Calculated properties

Task: estimate the r2SCAN on HSE06 geometries result for La on Al's site next to interstitial H in alpha-Al2O3 in R-3c (charge 0, spin 1/2, about C1 symmetry, nucleus: Al with 6 O at 1.86 to 1.98 Å and 1 H at 1.90 Å, 1.9 Å from the atom with the most spin) (remark: this charge is never the stable one; the isotropic part lacks core polarization).
Answer: isotropic hyperfine parameter a for ²⁷Al -29.8 MHz and ²⁷Al anisotropic hyperfine constant b (A∥ = a + 2b) 3.07 MHz

Task: estimate the r2SCAN on HSE06 geometries result for boron incorporated on the aluminum sublattice next to a nitrogen vacancy in wurtzite AlN in P6_3mc (charge 0, spin 1/2, about Cs symmetry, nucleus: Al with 4 N at 1.88 to 1.91 Å, 2.87 Å from the atom with the most spin, mean of 2 alike, the lower in isotropic coupling's size of 2 such) (remark: the isotropic part lacks core polarization).
Answer: isotropic hyperfine parameter a for ²⁷Al 14.4 MHz and ²⁷Al anisotropic hyperfine constant b (A∥ = a + 2b) 1.74 MHz